formula, system, functional, remark, "core-level Ir 4f7/2 binding energy (from the Fermi level, calibrated to one measured line) [eV]", core-level Ir 4f7/2 binding-energy shift (relative to the substrate's own line) [eV], initial-state part of the Ir 4f7/2 shift (relative to the substrate's own line) [eV], final-state (screening) part of the Ir 4f7/2 shift (relative to the substrate's own line) [eV]
adsorbate-free Ir(111), "surface Ir atom (bonded to 9 Ir, and to Al of the adsorbate; level with the adsorbate-free surface's top heavy atom) beside intact adsorbed Al(NMe2)3, at a coverage of 0.98/nm²", r2SCAN ΔSCF on r2SCAN+rVV10 geometries, "its lab check passed, but had no case like this", 60.28, -0.52, -0.63, 0.11